one NH3 on free-standing 1L h-BN with a ring hexavacancy (6 edge atoms, one H each) / RPBE-D3(0) on r2SCAN+rVV10 geometries (remark: r2SCAN+rVV10 missed its lab check on the few such cases measured; the molecule pulls one of the sheet's atoms from its place; one such state, which may not be the lowest) / energy relative to the free gas (chemisorbed): -0.30 eV
CF_ad → C_ad + F_ad on the (111) surface of Ir / rev-vdW-DF2 (remark: not checked against measurements) / energy of reaction with all species adsorbed separately: 0.60 eV
the aqueous oxidation of the Si-Si bond of Si(SiH3)(OH)2-SiH3 (a cluster model of silicon) by H2O2, 3 further explicit waters, etchant at 1 mol/L, an alternative to the lowest path found, multistep oxidation / LC-ωPBE-D3(BJ)/SMD//B3LYP-D4 (remark: this method missed its lab check) / Gibbs free energy barrier at 25 °C (largest rise from the reactants or any preceding minimum): 116.1 kJ/mol
SiH3F on Ni-terminated δ-Ni2Si(100), indexed with b < a < c / RPBE//rev-vdW-DF2 (remark: the same calculation in rev-vdW-DF2 missed its lab check) / adsorption energy (negative values indicate binding): -1.19 eV / E_form (ref. HF(g), SiH4(g), H2(g)): -2.16 eV
gaseous MoCl4(NCMe)2, name: bis(acetonitrile)tetrachloromolybdenum / binary-encounter-Bethe (BEB) theory on Hartree-Fock orbitals with an ωB97M-V threshold (remark: not checked against measurements; its ionization threshold is unsure; Hartree-Fock's electronic state may differ from DFT's) / k_ion (Maxwellian electrons, k_BT = 2 eV): 8.6e-16 m³/s / k_ion (Maxwellian electrons, k_BT = 3 eV): 6.7e-15 m³/s / k_ion (Maxwellian electrons, k_BT = 5 eV): 4.2e-14 m³/s / k_ion (Maxwellian electrons, k_BT = 10 eV): 2.1e-13 m³/s
amorphous InGaZnO4 with 6.9 OH per nm², MoO2Cl2 adsorbed, 1.16 nm² cell / r2SCAN+rVV10 (remark: one patch of a glass that a learned potential made; the adsorbed molecule has a nearly broken bond; the slab has a lower form) / nearest-neighbour distance from the molecule's Mo to surface O: 2.00 Å / nearest-neighbour distance from the molecule's Cl to surface Ga: 2.28 Å / nearest-neighbour distance from the molecule's O to surface H: 1.82 Å / maximum relative elongation of the molecule's Mo–Cl bonds on adsorption: 22 % / net Bader charge on the adsorbed molecule: -0.16 e
amorphous Al2O3 with 7.2 OH per nm², bis(cyclopentadienyl)ruthenium adsorbed, 1.11 nm² cell, gas at 10 Pa / transition-state theory on rev-vdW-DF2//r2SCAN+rVV10 (remark: not checked against measurements; one patch of a glass that a learned potential made; the slab has a lower form) / log10 of the equilibrium fractional coverage by the intact molecule at 250 °C, ignoring reactions: -5.8
single Al atom on suspended monolayer h-BN with a B monovacancy, 6% biaxial tension applied / r2SCAN+rVV10 (remark: not checked against measurements; the atom falls into the opening, which then holds it; leaving the opening costs more) / through-sheet diffusion barrier from where the atom lands: 0.00 eV
gaseous AlMe(OH)2, name: dihydroxo(methyl)aluminium / ωB97M-V//ωB97X-D3(BJ) (remark: the ion is at best metastable) / Al 3p character of the excess-electron orbital in the relaxed anion: 34 % / Al 3s character of the excess-electron orbital in the relaxed anion: 21 % / O 2p character of the excess-electron orbital in the relaxed anion: 9 % / H 1s character of the excess-electron orbital in the relaxed anion: 5 % / fraction of the relaxed anion's excess-electron orbital outside the occupied free-atom shells: 25 % / √⟨r²⟩ of the excess-electron orbital at the anion's equilibrium structure: 2.7 Å
AlN, substitutional Cl on the N site, charge +1, spin 1/2, about Cs symmetry, nucleus: N with 4 Al at 1.85 to 1.90 Å, 3.21 Å from the atom with the most spin / HSE / local p-channel spin population (PAW-sphere projection): 0.028 electrons
the aqueous conversion of [Mn(C3H4N2)(H2O)5]²⁺ (octahedral, sextet, ligand bound by 1 ring N, protonated at ring N) to [Mn(C3H4N2)(H2O)6]²⁺ (pentagonal bipyramidal, sextet, ligand bound by 1 ring N, protonated at ring N), balanced by liquid water; ligand, in any protonation state: pyrazole / r2SCAN-D4/SMD//B3LYP-D4 with no outer waters (remark: not checked against measurements) / ΔG°(25 °C): 22.3 kJ/mol
addition reaction MoOCl3 + H2O → Mo(OH)2Cl3 in the gas phase / ωB97X-D3(BJ) / Hirshfeld partial charge on Mo in the reaction product: 0.81 e
the aqueous cleavage of the In-O bond of In(OH)2(H2O)-OZn(OH)(H2O)2 (a cluster model of an oxide of In, Ga, Zn or Sn, such as IGZO or ITO) by H2O2 (keeping its O-O bond), 3 further explicit waters, etchant at 1 mol/L, a path on which the metal first binds the new group / ωB97M-V/C-PCM//B3LYP-D4 (remark: this method missed its lab check; the change with temperature is unreliable; the metal has fewer neighbors than in many solids, so may react far more easily than its film; the metal may hold too few waters; ωB97M-V's barriers on metals are below measured ones; forms with a further bridge, which can be much lower, were left out) / log10 of the pseudo-first-order Eyring rate constant per bond in s⁻¹ at 80 °C and 1 mol/L etchant: 5.3
bixbyite In2O3, defect pair of substitutional W on the In site and substitutional C on the O site, charge +1, C1 symmetry, local vibrational mode: the 2nd highest of 2, mostly of atoms other than the defect's C / RPBE at r2SCAN's lattice (remark: its lab check passed, but had no case like this; may lie within the host's longitudinal optical band) / harmonic wavenumber ν̃: 658 cm-1
hexagonal GaN [P63mc], wurtzite phase, under pure shear stress on the (10-10) plane in the [-12-10] direction / r²SCAN / Ga-N bond length (most elongated bond of this type) under a shear strain of 0%: 1.949 Å / Ga-N bond length (most elongated bond of this type) under a shear strain of 1.4%: 1.951 Å / Ga-N bond length (most elongated bond of this type) under a shear strain of 3.5%: 1.955 Å / Ga-N bond length (most elongated bond of this type) under a shear strain of 7%: 1.963 Å / Ga-N bond length (most elongated bond of this type) under a shear strain of 10.5%: 1.971 Å / Ga-N bond length (most elongated bond of this type) under a shear strain of 14%: 1.979 Å
Co_Al at the Σ5 (210)[001] STGB in L1₂ Al3Sc, solute on the Al site 2.2 Å away from the interface plane, boundary area of 1.12 nm² per solute atom / r²SCAN (remark: not checked against measurements) / segregation energy relative to a substitutional site in bulk Al3Sc (negative = favorable segregation): -0.31 eV
H_i in a-In-Ga-Zn-O (In:Ga:Zn = 4:2:3), number of atoms: 168, sample index: 3 / DD-PBE0 (remark: a learned potential made the glass; the activation energy is too high, to judge by measurements; corrected for the glass's own relaxation) / migration energy for long-range transport measured from the global-minimum site, charge state +1: 1.46 eV
clean tungsten (110) surface, reaction HfCp(NMe2)3 → C11H22HfN3* + H* (by C-H scission; HfCp(NMe2)3 = (cyclopentadienyl)tris(dimethylamido)hafnium) at a full inhibitor layer of methanesulfonic acid (bound by MeSO3H → CH3SO3* + ½ H2; 6.1 per nm²), at a gas pressure of 10 Pa, in a 1.48 nm² simulation cell / transition-state theory on r2SCAN+rVV10 (remark: not checked against measurements; a product has no bond to the surface, and might desorb; an inhibitor lifts off the surface, over an unknown barrier; an unconfirmed saddle; assumes that the H is carried off; includes a rearrangement of the surface; the inhibitors move aside, over an unknown barrier; with estimated vibrations) / log10 of net reaction events per site per second at 150 °C, disregarding competing reactions: -14.1 / log10 of net reaction events per site per second at 250 °C, disregarding competing reactions: -12.8 / log10 of net reaction events per site per second at 350 °C, disregarding competing reactions: -11.8
InP (110) surface, bare before adsorption, with 20.4 × 10¹⁴ F atoms/cm² adsorbed, reaction HF(g) → F(surface) + 1/2 H2(g), in-plane supercell area: 1.47 nm2 / rev-vdW-DF2//r2SCAN+rVV10 (remark: r2SCAN+rVV10 missed its lab check on metals; a rebuilt layer, which a real surface needn't reach) / mean differential reaction energy over the range from zero to this coverage: -0.55 eV
gaseous Fe(CO)4(CNMe), name: tetracarbonyl(methyl isocyanide)iron / PBE0-D3(BJ)//ωB97X-D3(BJ) (remark: not checked against measurements; the double hybrid and the other functionals disagree) / vertical ionization energy: 7.59 eV / adiabatic ionization energy (AIE): 6.86 eV / AEA (anion consists of loosely bound fragments): 0.82 eV
tetragonal (P42/nmc) ZrO2 with Ce on 6.25% of the cation sites, the dopants occupying adjacent cation planes in turn, normal to the c axis of the polar phase, σ = 0, Zr30Ce2O64 supercell / r²SCAN (remark: the same calculation in r2SCAN+rVV10 missed its lab check) / energy difference from the polar Pca2_1 phase, E − E(Pca2_1): 18.5 meV per formula unit
NO on clean Si(100)-p(2×2) with buckled dimers, undissociated, 0.85 molecules/nm² / rev-vdW-DF2//r2SCAN+rVV10 (remark: the same calculation in r2SCAN+rVV10 missed its lab check) / E_ads (negative for stable adsorption): -2.11 eV
monoclinic HfO2, interstitial Ni, charge +1, spin 1/2, about Ci symmetry, nucleus: Ni with 4 O at 1.98 to 1.99 Å and 2 Hf at 2.47 to 2.48 Å, part of the defect and with the most spin / HSE / ∫(ρ↑ − ρ↓) dV over the atom's Voronoi cell: 0.902 electrons / integrated s spin density inside the atomic PAW sphere: 0.001 electrons / local p-channel spin population (PAW-sphere projection): -0.001 electrons / d contribution to the site's PAW-sphere spin magnetisation: 0.921 electrons
tetragonal Pt5ZnP [P4/mmm], crystal structure from r2SCAN / HSE06 + Boltzmann transport with a constant mean free path (remark: the same calculation in r2SCAN missed its lab check) / Hall carrier density at 295 K from the absolute value of the average Hall coefficient: 1.58 ×10²² cm⁻³ / μ_Hall/ℓ (T = 295 K, MFP ℓ in nm): 2.55 cm²/(V s)